Calculated properties

DFT (PBEsol) gives Ga2InN6Sc3 [#12] (ordered C2/m structure with 53% unlike-atom pairs) a ΔE vs. C2 order of -0.844 meV atom⁻¹.